Computed values

We ran PBEsol on r²SCAN geometries on an additional palladium atom in the amorphous Ni<sub>50</sub>Ta<sub>50</sub> matrix (relaxed from the largest voids, site-averaged) (remark: not checked against measurements; a learned potential made the glass) and found that its solution energy relative to bulk Pd is 0.15 eV and its saddle-point energy of the lowest-barrier hop relative to bulk Pd is 1.94 eV.
When H-decorated O vacancy near the interface of amorphous HfO<sub>2</sub> on amorphous InGaZnO<sub>4</sub> (within non-crystalline InGaZnO<sub>4</sub>, 2.0 Å from interface no. 2) is calculated with HSE06 (remark: one site in one model; the passivant doesn't stay bonded at the defect; its depth differs with its charge), the total spin magnetic moment (q = +1) is 0.00 Bohr magnetons, the d<sub>min</sub> of the H atom (bond to O, q = +1) is 0.993 Å and the Q(H) from IAO analysis, charge state +1 is 0.37 e.